Task: estimate the HSE06 result for the zinc–vacancy pair in diamond cubic silicon (in its lowest form at each charge) (remark: the spin is unsure; it may have changed its form; a charge isn't stable at this strain).
Answer: formation energy shift for q = -2 at E_F = E_V under -2% in-plane biaxial strain on (001), energetically preferred orientation -627 meV

Task: estimate the HSE06 result for Ti on C's site in C (space group Fd-3m) (in its lowest form at each charge) (remark: a doubtful electronic state; a charge isn't stable at this strain).
Answer: formation energy shift for q = +1 at E_F = E_V under -2% in-plane biaxial strain on (001), energetically preferred orientation 1242 meV, formation energy shift for q = +1 at E_F = E_V under +2% in-plane biaxial strain on (001), energetically preferred orientation -959 meV and strain-induced shift in formation energy for the lowest-energy defect orientation, uniaxial stress along [110], -1% strain, q = +1, E_F = E_VBM 218 meV

Q: What does HSE06 give for N on Ge's site next to interstitial H in diamond-cubic Ge (space group Fd-3m) (in its lowest form at each charge) (remark: unreliable, as a carrier is only weakly bound; it may have changed its form)?
A: The formation energy shift for q = -1 at E_F = E_V under -2% in-plane biaxial strain on (001), energetically preferred orientation is -415 meV.

Q: What does HSE06 give for a complex of a vacant carbon site and nitrogen on the carbon site in 3C-silicon carbide (space group F-43m) (in its lowest form at each charge) (remark: a charge isn't stable at this strain; not checked against measurements)?
A: The formation energy relative to the unstrained crystal at -2% biaxial strain in the (001) plane, most stable orientation, defect charge 0 is -213 meV and the formation energy relative to the unstrained crystal at +2% biaxial strain in the (001) plane, most stable orientation, defect charge 0 is 20 meV.

Task: estimate the HSE06 result for a complex of hydrogen in an interstitial position and oxygen on the phosphorus site in zinc-blende gallium(III) phosphide (space group F-43m) (in its lowest form at each charge) (remark: it may have changed its form; not checked against measurements).
Answer: formation energy relative to the unstrained crystal at -2% biaxial strain in the (001) plane, most stable orientation, defect charge 0 -210 meV and formation energy relative to the unstrained crystal at +2% biaxial strain in the (001) plane, most stable orientation, defect charge 0 61 meV

Task: estimate the HSE06 result for a complex of hydrogen in an interstitial position and a vacant nitrogen site in cubic boron nitride (space group F-43m) (in its lowest form at each charge) (remark: it may have changed its form; not checked against measurements).
Answer: formation energy shift for q = +1 at E_F = E_V under -2% in-plane biaxial strain on (001), energetically preferred orientation 54 meV

Task: estimate the HSE06 result for a complex of hydrogen in an interstitial position and hydrogen in an interstitial position in rock-salt magnesia (in its lowest form at each charge) (remark: it may have changed its form; not checked against measurements).
Answer: formation energy relative to the unstrained crystal at -2% biaxial strain in the (001) plane, most stable orientation, defect charge 0 240 meV

Task: estimate the HSE06 result for silver on the silicon site in zinc-blende Si₀.₅Ge₀.₅ (an ordered alloy, in its lowest form at each charge) (remark: the spin is unsure; a charge isn't stable at this strain; not checked against measurements).
Answer: formation energy shift for q = +1 at E_F = E_V under -2% in-plane biaxial strain on (001), energetically preferred orientation 98 meV and formation energy shift for q = +1 at E_F = E_V under +2% in-plane biaxial strain on (001), energetically preferred orientation -73 meV

Task: estimate the HSE06 result for a complex of a vacant arsenic site and nitrogen on the arsenic site in zinc-blende gallium(III) arsenide (in its lowest form at each charge) (remark: a charge isn't stable at this strain).
Answer: formation energy shift for q = +3 at E_F = E_V under -2% in-plane biaxial strain on (001), energetically preferred orientation 87 meV and strain-induced shift in formation energy for the lowest-energy defect orientation, uniaxial stress along [110], -1% strain, q = +3, E_F = E_VBM 144 meV